Crystal & Case & Theory & ΔE(S = 3/2 → S = 1/2) [kJ/mol] & ΔE(S = 3/2 → S = 5/2) [kJ/mol] \\
\hline
gaseous Co(C13H19N2)2 (C13H19N2 has SMILES CC(C)N=c1cccccc1[N-]C(C)C) & from the P-1 crystal, 2 f.u. per primitive cell & r2SCAN on an unrelaxed geometry taken from a crystal & 71 & 227 \\